Calculated properties

[r2SCAN+rVV10] CuSrTe₃Y(011) surface (space group No. 63): ionization energy = 4.86 eV
[r2SCAN+rVV10] Cu3SbS3 (space group P212121), (021) surface: ionization energy = 4.92 eV
[r²SCAN] AsInTe₃(001) surface (space group No. 11): ionization energy = 5.32 eV
[r2SCAN+rVV10] CdMgSTe(112̄0) surface (space group No. 160): ionization energy = 5.44 eV